First-principles data

[revPBE+D3] chalcopyrite ZnSnP2 (I-42d): formation energy per atom = -0.12 eV per atom; vs lab value: formation enthalpy = -86.6 kJ/mol, or -0.224 eV/atom
[r2SCAN-L] ZrSiS (P4/nmm): unit-cell edge length a = 3.553 Å, c-axis lattice parameter = 8.115 Å; vs lab value: a = 3.544 Å (tetragonal)